Simulation summary

Ba3(BO3)P in P63/mmc, O vacancy by r²SCAN with HSE06 band edges (remark: further charges may be stable) -> PL FWHM (300 K, electron capture, initial charge +1) 0.59 eV